HSE06 gives the Mn-Sn compound MnSn (P6/mmm, No. 191) (remark: doubtful) a lowest q = 0 optical phonon frequency ν_opt (minus sign if imaginary) of 59.98 cm-1.
r2SCAN gives Li4Cs2Br5Cl (I-42m, No. 121) (at p = 0.5 GPa) a lowest q = 0 optical phonon frequency ν_opt (minus sign if imaginary) of 50.33 cm-1.
PBEsol predicts that the Ti-Pd-In compound TiPdIn (Cmcm, No. 63) has a lowest q = 0 optical phonon frequency ν_opt (minus sign if imaginary) of 97.10 cm-1.
r2SCAN gives the Rh-Co compound RhCo7 (Fm-3m, No. 225) a lowest q = 0 optical phonon frequency ν_opt (minus sign if imaginary) of 122.7 cm-1.
LDA gives TiSTe (P-3m1) (-4.5% biaxial strain in the (0001) plane, other dimensions held) a lowest q = 0 optical phonon frequency ν_opt (minus sign if imaginary) of 55.84 cm-1.
r2SCAN predicts that calcium selenide (R3m, No. 160) has a lowest q = 0 optical phonon frequency ν_opt (minus sign if imaginary) of 104.8 cm-1, an isotropic average of the lattice thermal conductivity tensor at room temperature of 5.492 W/(m·K), an in-plane (⊥ c) lattice thermal conductivity at room temperature of 5.797 W/(m·K), a c-axis κ_lat at room temperature of 4.881 W/(m·K) and a mean κ_lat of the monoisotopic crystal at room temperature of 5.745 W/(m·K).
r2SCAN+D3(BJ)-ATM gives magnesium orthosilicate (I-42d, No. 122) (at p = 6 GPa) a lowest q = 0 optical phonon frequency ν_opt (minus sign if imaginary) of 169.2 cm-1, a direction-averaged optical dielectric constant of 2.692, a long-wavelength refractive index n∞ averaged over polarisation directions of 1.641 and an optical birefringence (extraordinary minus ordinary) of -0.021. Experiment gives Mg2SiO4 (forsterite, Pnma) at ambient pressure a size of the birefringence of 0.035 (at 589 nm). Experiment gives Mg2SiO4 (olivine) at ambient pressure a refractive index of 1.651 (at 589 nm, mean index).
PBEsol predicts that the Ti-Mo-Al compound Ti2MoAl5 (Pmm2, No. 25) has a lowest q = 0 optical phonon frequency ν_opt (minus sign if imaginary) of 164.2 cm-1, an electron-phonon coupling parameter of 0.608 and an electronic mean free path at room temperature of 3.985 nm.
r2SCAN gives Ga3BP4 (Amm2) a lowest q = 0 optical phonon frequency ν_opt (minus sign if imaginary) of 86.73 cm-1, an isotropic average of the lattice thermal conductivity tensor at room temperature of 33.57 W/(m·K) and a mean κ_lat of the monoisotopic crystal at room temperature of 35.18 W/(m·K).
PET-MAD-S 1.6 (machine-learned potential) gives the Hf-Fe-Ir-In compound HfFeIrIn (F-43m, No. 216) ((110) plane strained biaxially by -2.4%) a lowest q = 0 optical phonon frequency ν_opt (minus sign if imaginary) of 163.0 cm-1.
MACE-MPA-0 (machine-learned potential) gives TiV4AlC2 (P-6m2) a lowest q = 0 optical phonon frequency ν_opt (minus sign if imaginary) of 63.59 cm-1.
MACE-MPA-0 (machine-learned potential) predicts that the Mg-Hf-Cu compound Mg2Hf3Cu (P4/mmm, No. 123) has a lowest q = 0 optical phonon frequency ν_opt (minus sign if imaginary) of 57.69 cm-1.
HISS gives NbTaAs2O10 (Amm2, No. 38) a lowest q = 0 optical phonon frequency ν_opt (minus sign if imaginary) of 71.38 cm-1.
PET-OMAD-S+D3(BJ) (machine-learned potential) predicts that In4GaAs5 (Imm2) has a lowest q = 0 optical phonon frequency ν_opt (minus sign if imaginary) of 42.53 cm-1, an isotropic average of the lattice thermal conductivity tensor at room temperature of 11.13 W/(m·K) and a mean κ_lat of the monoisotopic crystal at room temperature of 11.15 W/(m·K).
PBEsol predicts that Zn5Hg3S5Se3 (P3m1, No. 156) ((0001) plane strained biaxially by +2.4%) has a lowest q = 0 optical phonon frequency ν_opt (minus sign if imaginary) of 15.21 cm-1.
PET-MAD-S 1.6+D3(BJ) (machine-learned potential) gives Ga5P3As2 (Imm2, No. 44) a lowest q = 0 optical phonon frequency ν_opt (minus sign if imaginary) of 71.57 cm-1, an isotropic average of the lattice thermal conductivity tensor at room temperature of 32.86 W/(m·K) and a mean κ_lat of the monoisotopic crystal at room temperature of 33.77 W/(m·K).